RPBE ΔSCF on r2SCAN+rVV10 geometries run on bare Ta(110) slab, C atom (bonded to H, 2 C and O) of intact adsorbed iPrOH, coverage 0.81 per nm² (remark: not checked against measurements; at best metastable, as a reacted form is lower) finished: core-level C 1s binding-energy shift (relative to C bonded to H, O and 2 C in gaseous iPrOH, after adding the adsorbate-free surface's work function) = -0.93 eV
HSE06 hybrid DFT run on alpha-quartz germanium dioxide, F_O center, net spin 0 μB at charge +1 and 1 μB at charge 0 (remark: one charge is never the lowest (negative U); one vibration describes it poorly; from an extrapolated curve; such barriers missed their lab check, and real ones can be far lower) finished: height of the crossing point above the initial-state minimum in the configuration coordinate diagram, electron capture at q = +1 = 0.21 eV, Marcus barrier for electron capture in charge state +1 = 0.20 eV, Marcus barrier for hole capture in charge state 0 = 0.74 eV
ωB97M-V//ωB97X-D3(BJ) run on gas-phase dissociative ionization e⁻ + WCl4(OiPr)2 → WCl4(OiPr) + OiPr⁺ (rearranged) + 2 e⁻ (remark: not checked against measurements) finished: minimum energy thermochemically required for the reaction at 0 K = 8.36 eV
r2SCAN meta-GGA run on amorphous In-Ga-Zn oxide (In:Ga:Zn = 2:3:1), Ga atom (bonded to 5 O at 1.88 to 2.01 Å), defect-free, quenched sample 8 (remark: such values missed their lab check; a learned potential made the glass; the sign means little, as η is near 1) finished: C_Q (e²qQ/h) of ⁷¹Ga = 10.0 MHz, quadrupolar asymmetry parameter ηQ = 0.92
RPBE run on Mg migration in bulk Ru (remark: the same calculation in r2SCAN missed its lab check) finished: Ea (diffusion, incl. any defect formation) = 4.54 eV
RPBE + harmonic transition-state theory on rescaled rev-vdW-DF2 geometries and vibrations run on B diffusion into the Mo(111) surface, 1.9 B atoms/nm², from its most stable site on the surface to that up to 2.15 Å deep (remark: not checked against measurements; a whole plane shifted sideways, so it may depend on the slab's size) finished: decadic logarithm of the 200 °C rate coefficient in s⁻¹ = -12.4, decadic logarithm of the 300 °C rate coefficient in s⁻¹ = -8.2, decadic logarithm of the 400 °C rate coefficient in s⁻¹ = -5.2
transition-state theory on RPBE with r2SCAN+rVV10's prefactor run on a single Y adatom on Au(111) (remark: the same calculation in r2SCAN+rVV10 missed its lab check on barriers; the prefactor is assumed, and may be tenfold off; only a scale, as the barrier is under 3 kT) finished: atomic exchange rate per path, adatom with surface atom, at 250 °C = 2.3e+11 s⁻¹, atomic exchange rate per path, adatom with surface atom, at 400 °C = 3.9e+11 s⁻¹
r2SCAN meta-GGA run on Sn-doped polar orthorhombic ZrO₂ (Pca2₁) with Sn on 6.25% of cation sites, (001) film at +2% biaxial strain, one quasi-random Zr30Sn2O64 cell, uniform polarization reversal with the polar and spacer layers swapping roles (remark: not checked against measurements) finished: energy barrier for polarization reversal = 7.0 meV per formula unit, reaction energy of polarization switching, E_final − E_initial, without dopant rearrangement = 0.0 meV per formula unit, Psp (half the switching charge along c) = 37.6 μC cm⁻²
RPBE//rev-vdW-DF2 run on Al(CH₃)₂Cl* → Al(CH₃)₂* + Cl* step on Al-terminated Al₃Ta(110) at a CH₃O precoverage of 8.6 nm⁻², 1.4 nm² cell (remark: the layer has a lower arrangement that the search missed; the saddle has no imaginary mode on a rigid slab; the surface itself rearranges; the layer rearranges into a higher form than its reference, and a lower one may exist) finished: transition-state energy relative to the gas-phase reactant = 4.03 eV
r2SCAN ΔSCF on r2SCAN+rVV10 geometries run on SiO₂(101) (α-cristobalite, single SiOH: 4.9 nm⁻²), surface O atom (bonded to H and Si, and to Ni of the adsorbate; 0.4 Å below the adsorbate-free surface's top heavy atom) beside the adsorbed product of the step O-H* + Ni(iPr-amd)2 → O-Ni(iPr-amd)* + HiPr-amd (iPr-amd = N,N'-diisopropylacetamidinato), coverage 0.61 per nm² (remark: its lab check passed, but had no case like this; the product may have lower forms) finished: EB(O 1s) (adsorbate-free surface E_vac = 0, calibrated to one experimental line) = 539.20 eV, O 1s binding energy shift relative to the substrate peak = 1.23 eV, initial-state contribution to the substrate-referenced oxygen 1s binding-energy shift = 1.27 eV, final-state component of the O 1s CLS (referenced to the substrate line) = -0.04 eV
r2SCAN on r2SCAN+rVV10 geometries run on clean CoSi₂(111) with the surface stacking sequence Si/Co/Si, I atom (bonded to Si, and to Co of the surface) of intact adsorbed SiI4, coverage 0.91 per nm² (remark: at best metastable, as a reacted form is lower) finished: Bader charge on I in the ground state = -0.28 e, final-state partial charge on I from Bader analysis, including the charge of the core hole = 0.04 e, adsorbate Bader electron gain in the core-hole state (overstates charge transfer) = 0.73
PBEsol ΔSCF on r2SCAN+rVV10 geometries run on bare Ir(111) slab, Si atom (in SiH; bonded to H, and to 3 Ir of the surface) of the adsorbed product of the step SiH3* → SiH2* + H* (earlier: SiH4 dissociates at its bond to H), coverage 0.98 per nm² (remark: its lab check passed, but had no case like this; one H had left the Si atom beforehand, which the equation doesn't show; the product may have lower forms) finished: Si 2p3/2 core-level binding energy (CLBE, Fermi-level reference, aligned to one measured peak) = 99.72 eV
PBEsol ΔSCF on r2SCAN+rVV10 geometries run on 4H-SiC slab with a bare (112̄0) face, surface Si atom (bonded to 3 C, and to N of the adsorbate; level with the adsorbate-free surface's top heavy atom) beside intact adsorbed pyridine, coverage 0.93 per nm² finished: EB(Si 2p3/2) (adsorbate-free surface E_vac = 0, calibrated to one experimental line) = 105.25 eV, Si 2p3/2 binding energy shift relative to the substrate peak = -0.32 eV
RPBE//rev-vdW-DF2 run on SiHCl* on TiSi₂(131) (C54 phase, Si/Ti termination, cell with a < b < c) (remark: the same calculation in rev-vdW-DF2 missed its lab check) finished: energy of formation from SiH₄(g), HCl(g) and H₂(g) = -1.66 eV
HSE06 hybrid DFT run on In_P point defect near the Al₂O₃/In-terminated InP(001) heterointerface, 7.8 Å into the InP from interface 2, the lower cation-terminated (001) face of InP against Al2O3, at a site bonded to 4 In (remark: one site in one model) finished: net spin moment, q = +2 = 2 Bohr magnetons, shortest bond length of the In atom, to In, charge state +2 = 2.878 Å, intrinsic atomic orbital (IAO) partial charge of In in charge state +2 = 0.13 e, Hirshfeld spin on the main spin-bearing atom, In, q = +2 = 0.60 Bohr magnetons
RPBE at r2SCAN's lattice run on beta-gallium oxide (C2/m, no. 12), Li_Ga center, charge +1, at a 4-fold site of Ga, Cs symmetry, atom: the defect's Li, with 4 O as neighbours (remark: the ground state's spin is unsure) finished: highest local vibrational mode (LVM) frequency with only this atom allowed to move = 543 cm⁻¹
r2SCAN+rVV10//rev-vdW-DF2 run on SiHCl₃(a) → SiHCl₂(a) + Cl(a) on Si-terminated NbSi₂(101̄2) predosed to a coverage of 5.2 I atoms/nm², 1.53 nm² cell (remark: the same calculation in rev-vdW-DF2 missed its lab check on clean surfaces' barriers; the clean surface's value is doubtful; it binds differently on the clean surface) finished: ΔΔE_TS (covered − clean, each vs. gas phase) = 1.53 eV
r2SCAN meta-GGA run on single Co impurity atom in glassy SiO₂ with 1 OH group to 6 Si, charge +1, mean over cells (remark: the glass is a bond-switching model) finished: QTAIM charge of Co at the start of migration = 0.82 e, initial-state total magnetic moment for migration = 2 Bohr magnetons, shortest interatomic distance to Co in the initial state of migration = 2.02 Å, distortion energy of the amorphous matrix in the initial state of migration = 0.55 eV
transition-state theory on r2SCAN-D4//PBE0-D3(BJ) run on gas-phase reaction AlMe2Et → AlHMe2 + C2H4 (remark: not checked against measurements; the saddle lies below the separated products) finished: log10 of the high-pressure-limit rate constant in s⁻¹ at 200 °C = -0.7, log10 of the high-pressure-limit rate constant in s⁻¹ at 300 °C = 1.6
TASK on r2SCAN+rVV10 geometries run on orthorhombic (Pca2_1) HfO₂(001) ferroelectric capacitor with W(110) electrodes at zero bias, 8 cation planes thick, bcc W strained to fit the film, abrupt single-domain model, polarization counted from cubic fluorite, with 1/2 O removed for each outermost cation at its top interface, at the bottom electrode (remark: the same calculation in r2SCAN+rVV10 missed its lab check; includes any change in the interface's bonding) finished: n-type SBH difference between polarization states (away from minus toward the electrode) = -0.72 eV
PBEsol ΔSCF on r2SCAN+rVV10 geometries run on amorphous HfO2 with 6.7 OH per nm², surface O atom (bonded to H and Hf, and to Al of the adsorbate; level with the adsorbate-free surface's top heavy atom) beside intact adsorbed Al(NMe2)3, coverage 0.84 per nm² (remark: its lab check passed, but had no case like this; one small patch, and a learned potential made the glass; at best metastable, as a reacted form is lower) finished: EB(O 1s) (adsorbate-free surface E_vac = 0, calibrated to one experimental line) = 537.35 eV, O 1s binding energy shift relative to the substrate peak = 2.84 eV
DD-r2SCAN run on monoclinic ZrO2 (P21/c), As on Zr's site, net spin 1 μB at charge -2 and 0 μB at charge -3 (remark: one charge is never the lowest (negative U); the same atoms are lower as another defect; a lower electronic state was found; such values missed their lab check) finished: vertical electron photoionization energy of the defect in charge state -3 = 1.88 eV
rev-vdW-DF2 run on the reaction SiHCl3* → SiCl3* + H* on Si-terminated tetragonal MoSi2(112) precovered with 8.1 CO per nm², 1.24 nm² cell (remark: this method missed its lab check on clean surfaces' barriers; the layer has a lower arrangement that the search missed; the surface itself rearranges; counts from the reactant's rearranged layer; the top may be too high, as its layer is in a higher form than the reactant's; may include a further rebuilding of the surface; only an estimate, as no saddle converged) finished: ΔΔE_TS (covered − clean, each vs. gas phase) = 0.14 eV
HSE06 ΔSCF on r2SCAN geometries run on BN (boron nitride) (F4̄3m, no. 216), Mg_B-V_N complex, charge -2, atom: B with 1 N at 1.55 Å, 2 B at 1.86 to 1.87 Å and 1 Mg at 2.03 Å, 1.0 Å from the defect (remark: such values missed their lab check, which had only other elements; the ground state's spin is unsure) finished: B 1s core-level shift relative to the perfect crystal = -2.75 eV
r2SCAN meta-GGA run on amorphous In-Zn-O with In:Zn = 5:1, O atom (bonded to 4 In at 2.08 to 2.37 Å), defect-free, quenched sample 4 (remark: such values missed their lab check; a learned potential made the glass) finished: C_Q(¹⁷O) = 3.30 MHz, quadrupolar asymmetry parameter ηQ = 0.65
HSE06 hybrid DFT run on ordered Hf₀.₅Zr₀.₅O₂ (Pc, no. 7), Si_Hf-Oᵢ complex, polar orthorhombic phase, Hf and Zr in alternate (001) planes, charge -1, spin 1/2, about C1 symmetry, nucleus: Si with 6 O at 1.74 to 2.01 Å, part of the defect, 1.75 Å from the atom with the most spin (remark: this charge is never the stable one; the isotropic part lacks core polarization) finished: ²⁹Si a_iso = 18.9 MHz, ²⁹Si anisotropic hyperfine parameter b (with A∥ = a + 2b) = -0.96 MHz
transition-state theory on RPBE with PBEsol's prefactor run on isolated Ni adatom on Ti(0001) under 3% biaxial tensile strain (remark: not checked against measurements; the adatom is metastable, as it's lower once it enters or rearranges the surface) finished: hopping rate per path in the easiest direction at 25 °C = 1.4e+10 s⁻¹, hopping rate per path in the easiest direction at 100 °C = 4.2e+10 s⁻¹, hopping rate per path in the easiest direction at 250 °C = 1.5e+11 s⁻¹
PBEsol on r2SCAN+rVV10 geometries run on a shorted capacitor of polar (Pca21) Hf0.5Zr0.5O2 (111) between Ir(111) electrodes, 6 cation planes thick, ordered alloy, fcc Ir strained to fit the film, abrupt single-domain model, polarization counted from cubic fluorite, with 1/2 O added for each outermost cation at its top interface, polarized away from the top interface (remark: not checked against measurements) finished: n-type Schottky barrier shift at the top interface with respect to the stoichiometric case = 0.67 eV
r2SCAN (VASP) run on CdSe (cadmium selenide) (P6₃mc, no. 186), Sc replacing Cd at the I2 fault, (0001) plane,, charge +1 (remark: not checked against measurements; uncertain by about 0.01 eV from the potential step across the fault) finished: dopant segregation energy at the site closest to the fault plane, taken from the side of the polar fault with the lower dopant energy, negative values meaning segregation is favored = 0.053 eV, dopant segregation energy at the most favorable site near the fault, taken from the side of the polar fault with the lower dopant energy, negative values meaning segregation is favored = 0.021 eV
harmonic transition-state theory on r2SCAN+rVV10//rev-vdW-DF2 run on bond scission of adsorbed CH₃NH that gives CH₃* and NH* on the Al-terminated (100) surface of NiAl (remark: the same calculation in rev-vdW-DF2 missed its lab check on barriers) finished: log10 k_fwd (s⁻¹) at 200 °C = -9.3, log10 k_fwd (s⁻¹) at 300 °C = -5.2, log10 k_fwd (s⁻¹) at 400 °C = -2.3, common logarithm of the rate constant of the back reaction in s⁻¹ per site, at 300 °C and unit coverages = -10.4
r2SCAN+rVV10 run on polar orthorhombic (Pca21) HfO2 with Sn on 6.25% of the cation sites, (001) film at +2% biaxial strain, one quasi-random Hf30Sn2O64 cell, uniform polarization reversal with oxygen crossing the cation planes, through Pbcm (remark: this method missed its lab check; real films switch at far lower fields) finished: Ec,int from the path's maximum slope, forward direction = 16.5 MV/cm, Ec,int from the path's maximum slope, backward direction = 16.6 MV/cm
r2SCAN+rVV10 run on unsupported 6-cation-layer ZrO₂ (101) slab cleaved from the tetragonal P42/nmc phase, indexed on a 3.6 × 3.6 × 5.2 Å cell, bare, doped with 1 Sn for Zr per 45 Å² cell, dopants in the outermost cation layer (remark: not checked against measurements; the k-mesh can miss a band edge) finished: ionisation potential of the dopant-side surface = 7.13 eV, IP (far surface) = 7.14 eV, electron affinity Eea of the film face nearer the dopant atoms = 3.28 eV, electron affinity Eea of the film face away from the dopants = 3.29 eV, calculated band gap (counting any surface states) = 3.85 eV